Computed values

Calculations on an additional O atom in a-W₂C (in one cell, at the most stable site, with nearby atoms W 2.04, W 2.07, W 2.09, W 2.10 Å away) with DFT (r2SCAN) (remark: a learned potential made the glass) yield a vibrational frequency ν_min of O (lowest of 3 modes, fixed host) of 427 cm^-1, an intermediate of the three vibrational eigenfrequencies of the O atom in a static host of 580 cm^-1 and a highest of the three O vibrational frequencies with host atoms fixed of 623 cm^-1.
Calculations on Pd(111) with O at the transition state for inward diffusion (1.7 O atoms/nm², between its most stable site on the surface and that up to 2.15 Å deep) with rev-vdW-DF2 yield a vibrational wavenumber of O in the frozen host (lower of two modes normal to the path) of 319 cm^-1 and an O vib. freq. (fixed host, higher of 2 modes ⊥ to path) of 477 cm^-1.
With rev-vdW-DF2, we obtain for the transition state for diffusion of O into the Si-terminated TaSi2(10-12) surface (the most weakly bound atom of an adsorbed layer of 4.9 O atoms/nm² (5 per cell), with the others left on the surface, between its most stable site on the surface and that up to 2.15 Å deep) (remark: the saddle leads to a state with a displaced host atom) a vibrational wavenumber of O in the frozen host (lower of two modes normal to the path) of 289 cm^-1 and an O vib. freq. (fixed host, higher of 2 modes ⊥ to path) of 595 cm^-1.
With DFT (r2SCAN), we obtain for an additional O atom in a-W₄N (in one cell, at the most stable site, with nearby atoms W 2.01, W 2.02, W 2.07, W 2.10 Å away) (remark: a learned potential made the glass) a vibrational frequency ν_min of O (lowest of 3 modes, fixed host) of 452 cm^-1, an intermediate of the three vibrational eigenfrequencies of the O atom in a static host of 462 cm^-1 and a highest of the three O vibrational frequencies with host atoms fixed of 701 cm^-1.